Formula & Space group & Case & Method & Remark & Result & experiment \\
\hline
BaPr$_2$PdO$_5$ & P4/mbm & at 600 K & r²SCAN & - & size of cubic forces relative to harmonic forces in per cent for classical thermal motion 22; 4ph percentage of the scattering rate of heat-carrying modes 23; percent of lattice heat conduction due to interband phonon tunneling 34 & - \\
Cu$_2$HgGeSe$_3$S & Cm & - & r²SCAN & - & phonon band centre 150 1/cm; equivalent Debye temperature for the first phonon frequency moment 288 K; max. phononic bandgap width 45 1/cm; zero-point vibrational energy 27.9 meV per atom; c$_v$ at 298 K 0.282 J/g·K & - \\
LaCu$_3$O$_4$ & Pm$\bar{3}$n & - & r²SCAN & may be too low, without LO-TO splitting & largest phonon frequency in the Brillouin zone 562 1/cm & - \\
ScPdPt$_2$ & P4/mmm & - & PBEsol + SOC & - & electron-phonon coupling parameter λ$_{ep}$ 0.30; percentage of the electron-phonon coupling constant λ from the three lowest branches 41 %; T$_c$ 0.00 K; T$_c$^aniso 0.00 K; electronic specific heat coefficient γ including electron-phonon enhancement 10 mJ/(K² mol of formula units); density of states at the Fermi level for both spins 0.84 per eV per atom & - \\
metallic rhodium (Rh) & - & at 600 K & r²SCAN & - & median mean free path of heat carriers 16 nm; median v$_g$ (heat carriers) 2.4 km s⁻¹; median lifetime of heat-carrying phonons 5.4 ps & - \\
BaB$_2$S$_4$ & P2$_1$/c & at 600 K & r²SCAN & - & size of cubic forces relative to harmonic forces in per cent for classical thermal motion 21; 4ph percentage of the scattering rate of heat-carrying modes 10; percent of lattice heat conduction due to interband phonon tunneling 25 & - \\
wurtzite CdS & P63mc & - & HSE06 & - & ε$_∞$ 5.09; index of refraction 2.26; n$_{max}$ − n$_{min}$ 0.014; R (below E$_g$) 0.149; α$_e$ 6.90 Å³ per formula unit & electronic permittivity = 5.23, refractive index = 2.506 (greenockite, at 589 nm, anisotropic crystal), size of the birefringence = 0.018 (single crystal, at 650 nm) \\
MgBeSi$_2$As$_4$ & I$\bar{4}$ & - & r²SCAN & - & heat of formation -0.31 eV per atom & - \\
stannite CuZn2GaSe4 & I-42m & at 600 K & r²SCAN & - & intragrain lattice thermal conductivity along a for a grain size of 100 nm 2.5 W m-1 K-1; grain-interior phonon thermal conductivity parallel to b at 100 nm grain size 2.5 W m-1 K-1; lattice thermal conductivity κ$_L$ of an individual 100 nm crystallite along the c axis 2.5 W m-1 K-1 & - \\
oxovanadium(IV) hydroxide (VO(OH)$_2$) & C2/c & at 300 K & r²SCAN+U+rVV10 & - & phonon thermal conductivity 19 W m-1 K-1; isotopically pure lattice thermal conductivity 19 W m-1 K-1; lattice thermal conductivity at a crystallite size of 100 nm 12 W m-1 K-1; lattice thermal diffusivity 7.2 mm²/s; constant-volume volumetric heat capacity ρc_v 2.64 MJ/(m³ K); heat-capacity-weighted anharmonic linewidth-to-frequency ratio in percent 0.98 & - \\
BaH$_2$TeO$_2$F$_4$ & Pmn2$_1$ & - & r²SCAN & signs depend on the cell's orientation & piezoelectric constant d15 10.7 pC/N; piezoelectric constant d24 -24.8 pC/N; piezoelectric constant d31 0.3 pC/N; piezoelectric constant d32 -6.3 pC/N; piezoelectric constant d33 3.6 pC/N & - \\
Mg$_2$In$_2$Se$_5$ & P$\bar{3}$m1 & - & r²SCAN and r²SCAN+rVV10 & - & highest polar LO phonon frequency 292 1/cm & - \\
Mg$_5$PdAg$_4$ & P4/mmm & - & r²SCAN & - & electron-phonon coupling parameter λ$_{ep}$ 0.24; percentage of the electron-phonon coupling constant λ from the three lowest branches 19 %; T$_c$ 0.00 K; T$_c$^aniso 0.00 K; electronic specific heat coefficient γ including electron-phonon enhancement 8.6 mJ/(K² mol of formula units); density of states at the Fermi level for both spins 0.29 per eV per atom & - \\
zincblende manganese monotelluride & - & - & r²SCAN+rVV10 and PBEsol+U & - & maximum thickness-shear electromechanical coupling coefficient k² 0.1 %; largest effective e$_{31}$ of a substrate-clamped film 0.03 C/m2; maximum energy harvesting figure of merit 0.02 GPa & - \\
LaTiSbO6 & P312 & electrons & HSE06 + SOC & - & Seebeck coefficient α for a doping density of 1e+18/cm³ at 900 K -663 μV/K; Seebeck coefficient α for a doping density of 1e+19/cm³ at 900 K -465 μV/K; Seebeck coefficient α for a doping density of 1e+20/cm³ at 900 K -272 μV/K; Seebeck coefficient α for a doping density of 1e+21/cm³ at 900 K -104 μV/K & - \\
Mg2HgZn2Se5 & I-4m2 & at 300 K & r²SCAN+rVV10 & - & intragrain lattice thermal conductivity along a for a grain size of 100 nm 2.6 W m-1 K-1; grain-interior phonon thermal conductivity parallel to b at 100 nm grain size 2.6 W m-1 K-1; lattice thermal conductivity κ$_L$ of an individual 100 nm crystallite along the c axis 0.54 W m-1 K-1 & - \\